Compound	System	Theory	Remark	Result
exchange reaction PtF6(g) + In(CH3)3(g) → Pt(CH3)F5(g) + In(CH3)2F(g)	-	ωB97X-D3(BJ)	a species has a lower, rearranged form; a species is a high-lying triplet, not what would really form	change in entropy from reactants to products at 298 K and 1 bar 31.8 J/(mol K); ΔZPE of reaction 1.6 kJ mol⁻¹
In-Zn-O in the amorphous phase (In:Zn at. ratio 2:1)	O atom (bonded to 2 In; to 2 In and 1 Zn without the defect; 1.55 Å from the defect) at an O vacancy holding two H (charge +2; as one H on metal and a hydroxyl; the missing O was bonded to 2 In and 2 Zn; nearest metals Zn at 2.2 Å, In at 2.2 Å, Zn at 2.3 Å, In at 2.6 Å and In at 2.9 Å)	DFT-r2SCAN	such values missed their lab check; a learned potential made the glass; includes a lasting rearrangement of the glass	C_Q(¹⁷O) 4.47 MHz; electric field gradient asymmetry parameter 0.26
ordinary near-interfacial Si–Si bond in a SiO2-on-Si0.75Ge0.25(001) stack (Si0.75Ge0.25 strained to a_∥ = a_Si)	1.6 Å into the Si0.75Ge0.25 from interface 1, total charge 0, reaction: Si-Si + H2S → Si-SH + H-Si	r²SCAN + transition-state theory with a kT/h prefactor	one path at one site in one model; an end point may not be fully relaxed; more than one step, with one saddle converged; the products have a lower arrangement; not checked against measurements	log10 of the ZPE-corrected reverse rate constant in s⁻¹ at 125 °C 0.7; log10 of the ZPE-corrected reverse rate constant in s⁻¹ at 400 °C 5.9
clean InP(110)	reaction In(CH3)3(g) → In(CH3)2* + CH3* (dissociative adsorption; In(CH3)2 goes to the P atom and CH3 to the In atom) at two bonded surface atoms (bare In and bare P), 1.47 nm² cell	HSE06-D3(BJ)//r²SCAN+rVV10	its k-points omit Γ, so the gap may be too wide	computed electronic gap of the thin slab model with its surface states prior to the reaction step 2.37 eV; pre-reaction HOMO level of the slab relative to E_vac -5.83 eV; lowest unoccupied eigenvalue of the slab prior to the step (E_vac = 0) -3.46 eV
gas-phase dissociative ionization e⁻ + Co(C2Me2)(CO)2(NO) → Co(C2Me2)(CO)2⁺ + NO + 2 e⁻	C2Me2: 2-butyne	B2GP-PLYP-D3(BJ)//ωB97X-D3(BJ)	not checked against measurements	thermochemical threshold at 0 K 7.65 eV
aqueous conversion of [Mg(NO3)(OH)(H2O)4] (octahedral, singlet, ligand bound by 1 O) to [Mg(NO3)(OH)(H2O)3] (octahedral, singlet, ligand bound by 2 O)	balanced by liquid water; ligand, in any protonation state: nitrate	PBE0-D3(BJ)/SMD//B3LYP-D4 with no outer waters	not checked against measurements	standard Gibbs energy change (ΔG°, 25 °C) -4.2 kJ mol⁻¹
OH-terminated amorphous InGaZnO4 (6.9 OH nm⁻²)	Cl atom (in Cl2Zr; bonded to Zr, and to Ga of the surface) of the adsorbed product of the step O-H* + O-ZrCl3* → (O)2ZrCl2* + HCl (earlier: ZrCl4 binds at O-H and loses Cl as HCl), at a coverage of 0.86/nm²	HSE06 ΔSCF on r²SCAN+rVV10 geometries	its lab check passed, but had no case like this; one small patch, and a learned potential made the glass; the surface is metastable, as it has a lower form; the product may have lower forms	E_B(Cl 2p3/2) (adsorbate-free surface E_vac = 0, calibrated to one experimental line) 203.39 eV
Ca-Ge co-doped wurtzite GaN with 12.5% Ca and 12.5% Ge on the cation sites	cell and ions relaxed to zero stress, one Ga36Ca6Ge6N48 SQS cell, single ferroelectric domain	DFT-PBEsol	the same calculation in r2SCAN+rVV10 missed its lab check	piezoelectric charge constant d33 4.2 pm/V; piezoelectric charge constant d31 -2.0 pm/V; piezoelectric charge constant d15 -4.2 pm/V; d33,f of a substrate-clamped film along the c axis 2.91 pm/V